compound	space group	system	functional	remark	result
intermetallic EuPt4In	No. 216	(111)-oriented surface, outermost layer Eu, subsurface Pt	DFT-r2SCAN	-	work function 3.1 eV
manganese vanadium bromide MnV2Br6	No. 12	-	r²SCAN+U+rVV10	-	layer thickness between outermost nuclei 3.04 Å; layer strain when freed 0.0 %; layer spacing in the crystal 6.23 Å; shortest contact between layers 3.85 Å
CsTmZnTe3	Cmcm	F on Te's site, site 8f at 0 0.38 0.55	DFT-HSE06	4f levels left out	transition level above valence band (+1/-1) 1.50 eV; transition level below conduction band (+1/-1) 0.59 eV
Ca2O10Si2TiZr	No. 2	-	r²SCAN with HSE06 band edges	only lower bounds	p type limit above valence band 1.71 eV; n type limit below conduction band 0.04 eV
α-quartz GeO2	P3121	F on O's site next to Hf on Ge's site	DFT-r2SCAN	F_O–Hf_Ge(-1) has rearranged away from the named sites	binding energy (positive if they attract) (F_O(-1) + Hf_Ge(0) → F_O–Hf_Ge(-1)) 0.44 eV
indium telluride In3Te4	No. 166	(10-14)-oriented surface, outermost layer Te, subsurface In	r²SCAN+rVV10	-	work function 4.8 eV
indium telluride In2Te5	No. 12	(20-1)-oriented surface, outermost layer Te, subsurface Te and In, from the bulk band edges	DFT-HSE06	-	ionization energy 5.2 eV
cattierite (CoS2)	-	neutral vacancy on the cobalt sublattice, Co-rich limit	DFT-r2SCAN	-	unrelaxed formation energy 1.73 eV; change of net moment -3 μB
SnGe7	P-43m	(110) surface, ending in 4 Ge over SnGe3	DFT-r2SCAN	-	work function 4.7 eV
w-AsB	-	(10-10)-oriented surface, outermost layer AsB, subsurface AsB	DFT-r2SCAN	-	empty surface states below conduction bottom 0.95 eV; tensile surface stress averaged over directions -0.3 N/m
terbium indium sulfide Tb3InS6	No. 58	(110)-oriented surface, outermost layer a half-occupied layer of In2S4, subsurface S, from the bulk band edges	DFT-HSE06	4f levels left out	electron affinity 4.9 eV
calcium oxide CaO	-	V_O migration, ion charge: -2, path: the easiest	r²SCAN on a learned potential's paths	-	migration barrier 1.95 eV
As2O5	P212121	As vacancy, site 4a at 0.12 0.65 0.9	DFT-HSE06	-	transition level above valence band (-3/-4) 3.61 eV; transition level below conduction band (-3/-4) 0.16 eV
rubidium sodium sulfide RbNaS	No. 129	samarium replacing sodium	DD-RSH-CAM	further charges may be stable; 4f levels left out	transition level above valence band (+2/+1) 3.87 eV; transition level below conduction band (+2/+1) 0.89 eV
fluorite-type PtGa2	Fm-3m	(100) surface, ending in half a plane of Ga over Pt	DFT-r2SCAN	-	tensile surface stress averaged over directions 0.3 N/m
anatase O2Ti	No. 141	titanium–oxygen divacancy	DFT-HSE06	the host may rearrange around v_O–v_Ti(0)	metastable transition level above valence band (0/-1) 2.32 eV; metastable transition level below conduction band (0/-1) 1.33 eV
zinc selenide ZnSe	-	ruthenium interstitial migration, q = 0, unpaired electrons: 2	RPA+ on r²SCAN's orbitals	this method missed its lab check	migration barrier (in all three dimensions) 0.81 eV
SSeZn2	No. 160	(11-20)-oriented surface, outermost layer SSeZn2, subsurface SSeZn2, from the bulk band edges	DFT-HSE06	-	electron affinity 3.7 eV
ZrSe2.667S0.333	No. 11	chemically disordered alloy	r²SCAN+rVV10	-	mean nearest neighbour distances (Zr–Se) 2.80 Å; mean nearest neighbour distances (Zr–S) 2.74 Å; mean nearest neighbour distances (Se–Se) 2.35 Å; mean nearest neighbour distances (Se–S) 2.22 Å; mean nearest neighbour distances (S–S) 2.08 Å
yttrium manganese sulfide Y2MnS4	No. 36	(100)-oriented surface, outermost layer Y2MnS4, subsurface Y2MnS4	DFT-r2SCAN	-	surface energy 0.9 J/m²
BN	No. 216	complex of magnesium replacing boron and carbon replacing boron	DFT-HSE06	shallow levels aren't counted	highest stable charge 1 e; lowest stable charge -2 e
P2SbSe6Tl	No. 4	hydrogen interstitial	r²SCAN+rVV10 with HSE06 band edges	further charges may be stable	transition level above valence band (+1/-1) 1.00 eV; transition level below conduction band (+1/-1) 1.08 eV
C10H20CaN2O8S2	P-1	(011) surface, ending in O over 2 H, from the bulk band edges	r²SCAN+rVV10	-	electron affinity 1.4 eV
As4CdGa4S	No. 160	sulfur antisite on the arsenic site, 3a position with (x, y, z) = (0, 0, 0.05)	r²SCAN with HSE06 band edges	-	transition level above valence band (+1/0) 1.23 eV; transition level below conduction band (+1/0) 0.01 eV